First-principles data

Crystal; Space group; Case; Method; Result
BePbPSb; Cc, no. 9; lattice parameters set to BeSnPSb values; DFT-PBEsol; elastic Debye temperature 248.7 K
CBrN; I4mm, no. 107; -; PET-MAD-S 1.6+D3(BJ) (machine-learned potential); "elastic constant C11 4.97 GPa; elastic constant C12 6.03 GPa; elastic constant C13 1.04 GPa; elastic constant C33 78.33 GPa; elastic constant C44 -2.05 GPa"